bilayer of α-In2Se3 (fourfold side down) on α-In2Se3 (fourfold side up) midway between AcBbA BcCaB and AcBbA CaAbC stacking, at +1% biaxial strain, sites lettered from the bottom, anions in capitals by LDA (remark: not checked against measurements; a layer's own planes slip at some shifts, so it may keep its form only by symmetry) → energy relative to AcBbA BcCaB stacking 23.43 meV per unit cell, interlayer spacing between the facing atomic planes 3.027 Å